First-principles data

With rev-vdW-DF2 on r²SCAN+rVV10 geometries, we obtain for the reaction Si-O + HF → Si-F + H-O of one molecule with one Si-O bond in amorphous SiO2 (low density) (at one 1.61 Å bond picked for a low transition state, with the attacked Si bonded to 4 O, and the leaving O to 2 Si at an angle of 125° to the bond) (remark: not checked against measurements; the glass is a bond-switching model) a pre-reactive complex energy relative to the separated reactants (free molecule and empty glass) of -0.22 eV.
Calculations on the reaction Si-CH3 + CH3OH → Si-OCH3 + CH4 of one molecule with one Si-CH3 bond in hydrogenated amorphous silicon carbonitride (a-SiCN:H, 39 at.% H, Si36N22C28H54 cell) (at one 1.87 Å bond picked for a low transition state, with the attacked Si bonded to 2 N and 2 C, and the leaving C to 3 H and 1 Si at angles of 109°, 110° and 114° to the bond) with PBE0-D3(BJ) on r²SCAN+rVV10 geometries (remark: not checked against measurements; the glass is a bond-switching model) yield a pre-reactive complex energy relative to the separated reactants (free molecule and empty glass) of -0.40 eV.
With r²SCAN on r²SCAN+rVV10 geometries, we obtain for the reaction Si-C + H2O → Si-OH + H-C of one molecule with one Si-C bond in non-crystalline SiC hydrogenated to 42 at.% H (cell formula Si40C44H60) (at one 1.91 Å bond picked for a low product, with the attacked Si bonded to 1 H and 3 C, and the leaving C to 1 H and 3 Si at angles of 101°, 103° and 131° to the bond) (remark: not checked against measurements; the glass is a bond-switching model) a pre-reactive complex energy relative to the separated reactants (free molecule and empty glass) of 0.00 eV.
With r²SCAN on r²SCAN+rVV10 geometries, we obtain for the reaction Si-CH3 + H2S → Si-SH + CH4 of one molecule with one Si-CH3 bond in organosilicate glass (SiCOH) with CH3/Si = 2/3 (Si27C18O45H54 model) (at one 1.83 Å bond picked for a low transition state, with the attacked Si bonded to 3 O and 1 C, and the leaving C to 3 H and 1 Si at angles of 111°, 111° and 111° to the bond) (remark: not checked against measurements; the glass is a bond-switching model) a pre-reactive complex energy relative to the separated reactants (free molecule and empty glass) of 0.08 eV.